Simulation summary

TM gives Co substituting for Pt (site 1 of 3) in Zr3Pt4 in R-3 (1 in 16) (remark: doubtful: it includes the strain energy of another functional's geometry) a substitution energy of 1.2 eV.

N12 gives Hg incorporated on the Zn sublattice in ScZr2Rh4Zn in R-3m, #166 (1 of 4 replaced) (remark: doubtful: it includes the strain energy of another functional's geometry) a substitution energy of 0.7 eV.

MS1 predicts that Au incorporated on the Ir sublattice in HfIrAl2 in Cmcm, #63 (1 of 8 replaced) (remark: doubtful: it includes the strain energy of another functional's geometry) has a substitution energy of 0.4 eV.

MS-PBEl gives Zr incorporated on the W sublattice in hexagonal WC (1 of 18 replaced) (remark: doubtful: it includes the strain energy of another functional's geometry) a substitution energy of 0.9 eV.

r2SCAN gives Au incorporated on the Cu sublattice (next to 3 Cu and 9 Pt) in Pt2Cu in P3m1, #156 (1 of 12 replaced) a substitution energy of 0.4 eV.

PET-OMat-S (machine-learned potential) gives Zr substituting for Co in L10 CoPt in P4/mmm (1 in 16) a substitution energy of -2.2 eV.

BEEF-vdW predicts that P incorporated on the S sublattice in Y4SeS2 in R-3m, #166 (1 of 8 replaced) (remark: doubtful: it includes the strain energy of another functional's geometry) has a substitution energy of 0.6 eV.

MACE-MPA-0 (machine-learned potential) predicts that Pt substituting for Ir (13-fold site) in Ti5MnIr6 in Immm (1 in 12) has a substitution energy of -0.1 eV.